With TASK on r2SCAN geometries, we obtain for GaAlAs2 (P-4m2) with Cd on 6.25% of the Ga sites (6.8×10²⁰ cm⁻³) (ordered alloy, periodic array of neutral dopants, at the undoped r2SCAN lattice, no spin-orbit coupling) (remark: the same calculation in HSE06 missed its lab check) a c-axis optical effective mass of the pure host with the Fermi level rigidly shifted to give the same hole density of 0.475 m0 and a rigid-band in-plane (⊥ c) optical effective mass of the undoped host at the same hole density of 0.480 m0.

Calculations on a vanadium substitutional on barium in tetragonal perovskite BTO (each chemical potential set to the energy per atom of the pure element) with rev-vdW-DF2 with HSE06 band edges (remark: the perfect host is probably unstable at 0 K; not checked against measurements) yield a formation energy with the Fermi level at midgap of 1.88 eV and a thermodynamically stable charge state at EF = E_VBM + Eg/2 of 3 e.

With HSE, we obtain for Nb on Zr's site next to interstitial F in monoclinic ZrO2 (space group P21/c) (charge +1, spin 1/2, about C1 symmetry, nucleus: Zr with 7 O at 2.05 to 2.28 Å, 4.27 Å from the atom with the most spin) (remark: a lower, rearranged state exists; the isotropic part is numerically unsure by about 3 MHz; the isotropic part lacks core polarization) an isotropic hyperfine parameter a for zirconium-91 of -8.62 MHz.

With LDA + Kubo-Greenwood on PBEsol geometries, we obtain for a random distribution of Ar on the Si sublattice of titanium disilicide (TiSi2) (space group Fddd, #70) (concentration 4% on the silicon sublattice, 2.9 per 100 sites overall, frozen ions, orientationally averaged) a residual resistivity ρ0 of 79.8 μΩ-cm and a ρ_res/c (c = defect concentration) of 28 μΩ cm per % of sites.

Calculations on Cd on Mo's site in 2H-MoTe2 (space group P63/mmc) with r2SCAN+rVV10 with HSE06 band edges yield a zero-phonon line (ZPL) for hole capture at q = -1 of 0.64 eV, a relaxation energy E_rel (hole capture, initial charge -1) of 0.11 eV, an average phonon energy ⟨ħω⟩ for hole trapping at a defect of charge -1 of 14 meV, a S (Huang–Rhys, lower bound) for h⁺ capture at q = -1 of 8.3, a ΔEb (classical, nonradiative hole capture, q = -1) of 0.63 eV and a full width at half maximum of the emission band at 300 K for hole capture at charge -1 of 0.18 eV.

Calculations on the reaction C2* → 2 C* on Ru/Si-terminated CsCl-type RuSi(110) precovered with 12.3 Si per nm² (0.97 nm² surface supercell) with harmonic transition-state theory on r2SCAN+rVV10//rev-vdW-DF2 (remark: the same calculation in rev-vdW-DF2 missed its lab check on clean surfaces' barriers; the saddle has no imaginary mode on a rigid slab) yield a log10 kb (s⁻¹ per site, unit coverages) at 300 °C of -1.0.

Calculations on an O atom (bonded to 4 In; 2.59 Å from the defect) at an O vacancy (charge 0; the missing O was bonded to 3 In and 1 Zn; nearest metals In at 1.6 Å, Zn at 1.8 Å, In at 2.0 Å, In at 2.9 Å and In at 3.7 Å) in amorphous In-Zn-O with In:Zn = 2:1 with r²SCAN (remark: not checked against measurements; a learned potential made the glass; includes a lasting rearrangement of the glass; with the core hole its sign may differ) yield an initial-state contribution to the O 1s binding energy shift from the average over O atoms in the defect-free film of -0.09 eV and a ΔEB(O 1s, initial state) with respect to the same site in the defect-free cell of 0.19 eV.

With HISS, we obtain for the carbon-bismuth pair (C_{Ge}–Bi_{Ge}) in germanium (Ge) (net spin moment: 0 μB for charge +1, 1 μB for charge 0) (remark: this method missed its lab check) a (+1/0) donor level above the valence band of 0.58 eV and a (+1/0) donor level below the conduction band of 0.48 eV.

Calculations on OH adsorbed on Mo(321) precovered with 6.3 I per nm² (1.11 nm² cell) with rev-vdW-DF2 yield a nearest-neighbour O_ads–Mo_surf distance of 2.06 Å and an oxygen–hydrogen bond length in the adsorbate of 0.97 Å.

Calculations on a wurtzite Al0.67Sc0.33N(0001) film sandwiched between two Mo(110) electrodes under short-circuit boundary conditions (8 cation planes thick, ordered alloy with zigzag chains of the rarer cation, bcc Mo strained to fit the film, single domain, with Si in place of all the outermost cations at its top interface, polarized toward the top interface) with r2SCAN+rVV10 (remark: not checked against measurements) yield an electric field in the film perpendicular to the interfaces (positive in the polarisation direction) of 5.7 MV/cm.

With RPBE, we obtain for BeO (space group P63mc) (wurtzite structure, in shear on (10-10) along [-12-10], other stresses relaxed) (remark: not checked against measurements) an engineering shear strain γm corresponding to the stress maximum of 28 %.

Calculations on a single Nb adatom on bare GaN(10-10) with HSE06+D3(BJ)//r2SCAN+rVV10 (remark: the same calculation in r2SCAN+rVV10 missed its lab check on metal adatoms; the adatom is metastable, as it's lower once it enters or rearranges the surface) yield an energy change on adsorbing an isolated atom on the surface (negative if bound) of -4.667 eV.

With PBEsol (partly with r2SCAN force constants) + T-matrix and Boltzmann transport, we obtain for a boron substitutional on oxygen in magnesium oxide (MgO) (1×10^20 uncharged defects per cm³, each with 3 unpaired electrons) (remark: the same calculation in r2SCAN missed its lab check; leaves out scattering by the defect's spin or reorientation) a κph at 300 K for a 20 nm phonon-boundary scattering length of 17.3 W/mK, a κph at 300 K for a 100 nm phonon-boundary scattering length of 27.8 W/mK and a κph at 300 K for a 1000 nm phonon-boundary scattering length of 37.5 W/mK.

Calculations on monoclinic (P21/c) HfO2 where Y and Ti occupy 12.5% and 6.25% of the cation sites and compensating vacancies occupy 3.12% of the O sites (cell and ions relaxed to zero stress, single Hf26Y4Ti2O62 SQS cell) with GGA-PBEsol (remark: not checked against measurements; the polar phase is strongly distorted) yield a relative energy with respect to the ferroelectric Pca2_1 phase of -37.7 meV per formula unit.

With r²SCAN, we obtain for Pd interstitial in a-Ta75Si25 (relaxed from the largest voids, site-averaged) (remark: this method missed its lab check; a learned potential made the glass; single hops understate the barrier to diffusion) an activation energy of the lowest-barrier elementary jump of 0.81 eV and an E_sol at the saddle point of the easiest hop, referenced to bulk Pd of 1.47 eV.

With r2SCAN+rVV10, we obtain for the reaction F* + H* → HF(g) (recombinative desorption) at two top atoms that face each other across a trough (Ge-F and Ge-H) on Si(110) surface with its remaining dangling bonds terminated by H (surface cell area 1.25 nm²) a ΔE_ZPE of activation of 0.00 eV and a change in the reaction energy on including ZPE, with the products fully separated of -0.02 eV.